First-principles data

When CdI2-type silicon disulfide (No. 164) is calculated with PET-OMat-S+D3(BJ) (machine-learned potential), the C44 is 10.05 GPa and the VRH Poisson's ratio is 0.258.

When MgScInSiO6 (No. 146) is calculated with vdW-DF-cx (remark: doubtful), the hole conductivity effective mass (directional harmonic mean) is 2.901 m0.

We ran PET-OMat-S (machine-learned potential) on Sr2ZrPdO6 (No. 123) (ordering with P4/mmm symmetry, 33% of pairs unlike) and found that its mean atomic volume is 13.7 Å³/atom.

We ran LDA on W2Si (No. 162) and found that its D(E) averaged from about 0.2 eV below to about 0.2 eV above EF is 0.398 states/eV per atom.